{"formula": "trigonal BiGeSb₃Te₇", "sg": "#156", "case": "neutral Sb-site vacancy (VSb) (site 2 of 3), simulation box of 36 atoms", "xc": "rev-vdW-DF2", "remark": "doubtful", "total spin magnetic moment of the cell [μ_B]": 0.004, "largest atomic spin magnetic moment [μ_B]": 0.000}
{"formula": "hexagonal tungsten molybdenum sulfide (WMo₃S₈)", "sg": "#187", "case": "Sb dopant on a W site (SbW), 1 of 4 replaced", "xc": "vdW-DF2", "remark": "doubtful: the moment doesn't fit the electron count, so bands are partly filled on this k-mesh", "total spin magnetic moment of the cell [μ_B]": 0.888, "largest atomic spin magnetic moment [μ_B]": 0.176}
{"formula": "YInN2", "sg": "R-3m", "case": "neutral Y vacancy, 28-atom cell", "xc": "PBE", "total spin magnetic moment of the cell [μ_B]": 3, "largest atomic spin magnetic moment [μ_B]": 0.286}
{"formula": "Na2ThF6", "sg": "P-62m", "case": "neutral Th-on-Na antisite, 27-atom cell", "xc": "PBEsol", "total spin magnetic moment of the cell [μ_B]": 3, "largest atomic spin magnetic moment [μ_B]": 0.499}
{"formula": "GaAl2N3", "sg": "P3m1", "case": "Sn substituting for Ga, 1 in 4", "xc": "r2SCAN", "remark": "doubtful", "total spin magnetic moment of the cell [μ_B]": 0.417, "largest atomic spin magnetic moment [μ_B]": 0.046}
{"formula": "triclinic hafnium zirconium sulfide (HfZr₃S₈)", "sg": "#1", "case": "neutral interstitial F (Fᵢ), simulation box of 24 atoms", "xc": "PBE", "total spin magnetic moment of the cell [μ_B]": 1, "largest atomic spin magnetic moment [μ_B]": 0.156}
{"formula": "orthorhombic hafnium vanadium oxide (HfVO₄)", "sg": "#31", "case": "W dopant on a vanadium site (W_V), 1 of 4 replaced", "xc": "B3LYP", "total spin magnetic moment of the cell [μ_B]": 5, "largest atomic spin magnetic moment [μ_B]": 1.648}
{"formula": "trigonal Ga₄SSe₃", "sg": "#156", "case": "Si dopant on a Ga site (SiGa) (site 3 of 4), x_Si = 25%", "xc": "LDA", "remark": "doubtful", "total spin magnetic moment of the cell [μ_B]": 0.204, "largest atomic spin magnetic moment [μ_B]": 0.035}
{"formula": "Mg4SnSiO8", "sg": "P2/m", "case": "neutral Mg vacancy (5-fold site), 28-atom cell", "xc": "PBE", "remark": "doubtful", "total spin magnetic moment of the cell [μ_B]": 2.001}
{"formula": "monoclinic scandium gallium aluminum nitride (ScGaAl₂N₄)", "sg": "#6", "case": "Zr dopant on a Sc site (ZrSc), biaxially strained by +3% in the (010) plane ({11-20} in parent hexagonal indices), 1 out of 4 replaced", "xc": "PBEsol", "total spin magnetic moment of the cell [μ_B]": 0.926, "largest atomic spin magnetic moment [μ_B]": 0.141}
{"formula": "triclinic magnesium manganese oxide (MgMn₄O₆)", "sg": "#2", "case": "neutral interstitial F (Fᵢ), simulation box of 33 atoms", "xc": "r2SCAN", "total spin magnetic moment of the cell [μ_B]": 5, "largest atomic spin magnetic moment [μ_B]": 3.883}
{"formula": "tetragonal potassium iridium oxide (K₄IrO₄)", "sg": "#87", "case": "neutral Ir-site vacancy (VIr), simulation box of 36 atoms", "xc": "r²SCAN+D3(BJ)", "total spin magnetic moment of the cell [μ_B]": 9.058, "largest atomic spin magnetic moment [μ_B]": 0.873}